First-principles data

1. α-SnSe (Pnma): rVV10 (remark: doubtful: the k-points may have missed a band edge, or a crossing of bands) calculated band gap E_g 0.76 eV; vs expt.: band gap 0.88 eV (B29)
2. Ge3Si (R-3m, rhombohedral), +2% biaxial strain in the (0001) plane: rev-vdW-DF2 strain-induced change in total energy 8.713 meV atom⁻¹, mean biaxial stress (tension positive) 2.878 GPa
3. Ta3Al5 (Pmmm), -1% biaxial strain in the (001) plane: DFT (PBEsol) calculated band gap E_g 0.00 eV
4. Mo2SSe3 (P-3m1, trigonal): HSE06@PBE calculated smallest valence-to-conduction band gap at the same k-point 1.910 eV
5. MgLu4Pd2Zn (R-3m, rhombohedral), -1.2% biaxial strain in the (0001) plane: DFT (PBE) cell length a 4.897 Å, length of lattice vector c 24.62 Å, calculated density 9.764 g/cc, mean nearest-neighbour distance 2.960 Å, shortest Mg–neighbor distance in the first coordination shell 3.052 Å, longest center-to-vertex distance in the Mg coordination polyhedron 3.408 Å
6. SbFeO2F2 (C2/c, monoclinic), +2% biaxial strain in the (100) plane, other dimensions held: DFT-LDA net magnetization 0.00 Bohr magnetons per atom
7. IrRuNi6Si8 (Pm, monoclinic): DFT (PBEsol) E_f -0.61 eV per atom
8. orthorhombic MgSiN2 (Pna21, orthorhombic): r2SCAN meta-GGA harmonic mean of the directional hole effective masses 1.411 m0
9. Pt4SiGe3 (Pm), +2% biaxial strain in the (001) plane: r2SCAN meta-GGA cell length a 5.861 Å, b-axis lattice constant 3.748 Å, length of lattice vector c 5.980 Å, calculated density 12.97 g/cc, mean nearest-neighbour distance 2.466 Å, shortest Pt–neighbor distance in the first coordination shell 2.395 Å
10. Pb2FeNbO6 (P4/mmm, tetragonal), -1.6% biaxial strain in the (001) plane: MACE-MPA-0 (machine-learned potential) strain-induced change in total energy 6.589 meV atom⁻¹, mean biaxial stress (tension positive) -5.093 GPa
11. Ba2LaRuO6 (P-1, triclinic), -1% uniaxial strain along [100]: DFT (PBEsol) net magnetization 0.30 Bohr magnetons per atom
12. Hf2Si2Ge3C (Fmm2, orthorhombic): WC density of states at the Fermi level 0.457 states/eV per atom
13. Mg5SeTe4 (I-4, tetragonal): DFT-LDA calculated smallest valence-to-conduction band gap at the same k-point 2.183 eV
14. Ga2Al3Sb5 (Imm2), -1.5% biaxial strain in the (100) plane: r2SCAN meta-GGA harmonic mean of the directional hole effective masses 0.175 m0, strain-induced change in total energy 5.042 meV atom⁻¹, mean biaxial stress (tension positive) -1.825 GPa
15. In2GeSiO7 (Cm, monoclinic): r2SCAN meta-GGA calculated smallest valence-to-conduction band gap at the same k-point 3.188 eV
16. VSe2 (P-3m1, trigonal), +6.75% shear strain between [11-20] and [1-100]: PBE+D3(BJ) mean nearest-neighbour distance 2.445 Å, shortest Se–neighbor distance in the first coordination shell 2.445 Å, longest center-to-vertex distance in the Se coordination polyhedron 2.499 Å